Calculated properties

Within r2SCAN+rVV10, isolated Sb(ads) at step B (triangular microfacet) of Al(111) is found to have a distance to the nearest Al atom (at the step's foot) of 2.77 Å and a magnitude of its Hirshfeld spin moment (at the step's foot) of 0.00 μB.